DFT results

Calculations on wurtzite GaN with 25% Be and 25% Ge on the cation sublattice (relaxed lattice parameters and positions (zero stress), one Ga24Be12Ge12N48 SQS, no configurational averaging) with r2SCAN+rVV10 yield a mean Born effective charge of Ga (perpendicular to c) of 2.62 e, a mean Born effective charge of Ga (along c) of 2.75 e, a mean Born effective charge of Be (perpendicular to c) of 1.84 e, a mean Born effective charge of Be (along c) of 1.91 e, a mean Born effective charge of Ge (perpendicular to c) of 3.07 e and a mean Born effective charge of Ge (along c) of 3.30 e.